First-principles data

SnGe4SiN8 (space group C2/m) by rev-vdW-DF2 -> formation energy -0.12 eV/atom
PbSiSb2 (space group R3m) by DFT (LDA) -> formation energy 0.29 eV/atom
LiTi3S6 (space group P-3m1) by DFT (LDA) (remark: doubtful: it includes the strain energy of another functional's geometry) -> formation energy -1.65 eV/atom
ZrSi3C2Ge2 (space group Cmm2) by DFT-PBE -> formation energy 0.15 eV/atom
Tl2BiSbS4 (space group C2/m) by DFT-PBE (remark: doubtful: it includes the strain energy of another functional's geometry) -> formation energy -0.36 eV/atom
KNa7Co2O6 (space group C2/m) by PBE+U -> formation energy -1.49 eV/atom
GeSb2S4 (space group I-4m2) by DFT-PBEsol -> formation energy -0.20 eV/atom
Cd4SSeTe2 (space group Pm) by rSCAN (remark: doubtful: it includes the strain energy of another functional's geometry) -> formation energy -0.49 eV/atom